First-principles data

formula	system	method	remark	result
amorphous indium-gallium oxide (2:1 In:Ga)	In atom (bonded to 6 O; to 7 O without the defect; 2.50 Å from the defect) at interstitial H (charge -1; as a hydroxyl; nearest metals In at 2.4 Å, In at 2.5 Å, In at 2.5 Å, In at 2.6 Å and Ga at 3.0 Å)	r2SCAN	such values missed their lab check, which had only other elements; a learned potential made the glass; metals trap two of the electrons, and in HSE06 such forms are almost never as stable as charge +1; includes a lasting rearrangement of the glass	¹¹⁵In quadrupole coupling C_Q (eQV_zz/h) 163 MHz; EFG asymmetry parameter η 0.70
a-InGaZnO (In:Ga:Zn = 2:3:1)	In atom (bonded to 6 O; to 5 O without the defect; 3.56 Å from the defect) at an O vacancy with one H 3.4 Å away (charge -1; as H on metal; the missing O was bonded to 2 In, 1 Ga and 1 Zn; the metals nearest to the vacant site are In at 1.5 Å, In at 1.8 Å, In at 2.6 Å, In at 2.8 Å and Ga at 3.4 Å)	HSE06 on r²SCAN geometries	such values missed their lab check, which had only other elements; a learned potential made the glass; metals trap two of the electrons, and in HSE06 such forms are almost never as stable as charge +1	¹¹⁵In quadrupole coupling C_Q (eQV_zz/h) 179 MHz
amorphous indium-zinc oxide (2:1 In:Zn)	In atom (bonded to 6 O at 2.01 to 2.58 Å), pristine structure from quench run 8	HSE06 on r²SCAN geometries	such values missed their lab check, which had only other elements; a learned potential made the glass; the sign means little, as η is near 1	¹¹⁵In quadrupole coupling C_Q (eQV_zz/h) -360 MHz
amorphous indium-zinc oxide (5:1 In:Zn)	In atom (bonded to 5 O at 2.05 to 2.20 Å), pristine structure from quench run 3	HSE06 on r²SCAN geometries	such values missed their lab check, which had only other elements; a learned potential made the glass; the sign means little, as η is near 1	¹¹⁵In quadrupole coupling C_Q (eQV_zz/h) 164 MHz
amorphous In-Ga-Zn oxide (In:Ga:Zn = 4:1:1)	In atom (bonded to 5 O; 2.27 Å from the defect) at an O vacancy (charge +2; the missing O was bonded to 2 In and 1 Zn; nearest metals Zn at 1.9 Å, In at 1.9 Å, In at 2.3 Å, In at 3.1 Å and In at 3.2 Å)	HSE06 on r²SCAN geometries	such values missed their lab check, which had only other elements; a learned potential made the glass	¹¹⁵In quadrupole coupling C_Q (eQV_zz/h) 304 MHz
a-InGaZnO (In:Ga:Zn = 3:1:1)	In atom (bonded to 5 O; 2.67 Å from the defect) at an O vacancy holding two H (charge +2; as one H on metal and a hydroxyl; the missing O was bonded to 1 In and 2 Ga; nearest metals Ga at 1.9 Å, Ga at 2.2 Å, In at 2.8 Å, In at 3.4 Å and In at 3.5 Å)	HSE06 on r²SCAN geometries	such values missed their lab check, which had only other elements; a learned potential made the glass	¹¹⁵In quadrupole coupling C_Q (eQV_zz/h) -290 MHz
amorphous indium-zinc oxide (1:2 In:Zn)	In atom (with a share of the trapped electrons; neighbours O at 2.16, 2.21, 2.24 and 2.25 Å; nearest metal Zn at 2.88 Å; 3.12 Å from the defect) at interstitial H (charge -1; as a hydroxyl; nearest metals Zn at 2.4 Å, Zn at 2.4 Å, In at 2.6 Å, In at 2.7 Å and Zn at 2.7 Å)	r2SCAN	such values missed their lab check, which had only other elements; a learned potential made the glass; it may ionize in a larger cell; metals trap two of the electrons, and in HSE06 such forms are almost never as stable as charge +1; includes a lasting rearrangement of the glass; the sign means little, as η is near 1	¹¹⁵In quadrupole coupling C_Q (eQV_zz/h) 246 MHz; EFG asymmetry parameter η 0.88
a-InGaZnO (In:Ga:Zn = 10:1:1)	In atom (bonded to 6 O; to 5 O without the defect; 3.57 Å from the defect) at an O vacancy (charge 0; the missing O was bonded to 3 In; nearest metals In at 2.1 Å, In at 2.2 Å, In at 2.8 Å, In at 3.6 Å and In at 3.6 Å)	HSE06 on r²SCAN geometries	such values missed their lab check, which had only other elements; a learned potential made the glass; it may ionize in a larger cell; includes a lasting rearrangement of the glass	¹¹⁵In quadrupole coupling C_Q (eQV_zz/h) 231 MHz
amorphous indium-gallium oxide (3:1 In:Ga)	In atom (bonded to 5 O and 1 H; to 5 O without the defect; 1.94 Å from the defect) at interstitial H (charge -1; as H on metal; nearest metals In at 1.8 Å, In at 1.9 Å, Ga at 2.8 Å, In at 3.1 Å and In at 3.4 Å)	LAK on r²SCAN geometries	such values missed their lab check, which had only other elements; a learned potential made the glass; usually not the lowest form at this charge	¹¹⁵In quadrupole coupling C_Q (eQV_zz/h) 133 MHz
a-InGaZnO (In:Ga:Zn = 2:1:2)	In atom (bonded to 6 O; to 5 O without the defect; 2.72 Å from the defect) at an O vacancy (charge 0; the missing O was bonded to 2 In and 1 Zn; nearest metals In at 1.9 Å, Zn at 2.3 Å, Zn at 2.6 Å, In at 2.7 Å and Zn at 3.2 Å)	HSE06 on r²SCAN geometries	such values missed their lab check, which had only other elements; a learned potential made the glass; it may ionize in a larger cell	¹¹⁵In quadrupole coupling C_Q (eQV_zz/h) 315 MHz
amorphous indium-gallium oxide (1:1 In:Ga)	In atom (bonded to 6 O at 2.04 to 2.59 Å), pristine structure from quench run 5	HSE06 on r²SCAN geometries	such values missed their lab check, which had only other elements; a learned potential made the glass; the sign means little, as η is near 1	¹¹⁵In quadrupole coupling C_Q (eQV_zz/h) -322 MHz
a-InGaZnO (In:Ga:Zn = 3:2:1)	In atom (bonded to 6 O at 2.09 to 2.40 Å), pristine structure from quench run 5	HSE06 on r²SCAN geometries	such values missed their lab check, which had only other elements; a learned potential made the glass	¹¹⁵In quadrupole coupling C_Q (eQV_zz/h) -164 MHz
amorphous InGaZnO4	In atom (bonded to 5 O; 3.35 Å from the defect) at an O vacancy holding one H (charge -1; as H on metal; the missing O was bonded to 1 Ga and 3 Zn; nearest metals Zn at 1.6 Å, Zn at 1.8 Å, Ga at 1.9 Å, Zn at 2.0 Å and In at 3.4 Å)	r2SCAN	such values missed their lab check, which had only other elements; a learned potential made the glass; metals trap two of the electrons, and in HSE06 such forms are almost never as stable as charge +1	¹¹⁵In quadrupole coupling C_Q (eQV_zz/h) -127 MHz; EFG asymmetry parameter η 0.81
amorphous indium-zinc oxide (1:5 In:Zn)	In atom (bonded to 6 O; 3.98 Å from the defect) at an O vacancy (charge +2; the missing O was bonded to 4 Zn; nearest metals Zn at 1.9 Å, Zn at 1.9 Å, Zn at 2.1 Å, Zn at 2.3 Å and Zn at 3.4 Å)	LAK on r²SCAN geometries	such values missed their lab check, which had only other elements; a learned potential made the glass; includes a lasting rearrangement of the glass; the sign means little, as η is near 1	¹¹⁵In quadrupole coupling C_Q (eQV_zz/h) -68 MHz
In2O3 in the amorphous phase	In atom (bonded to 5 O at 2.05 to 2.39 Å), pristine structure from quench run 6	r2SCAN	such values missed their lab check, which had only other elements; a learned potential made the glass	¹¹⁵In quadrupole coupling C_Q (eQV_zz/h) -303 MHz; EFG asymmetry parameter η 0.86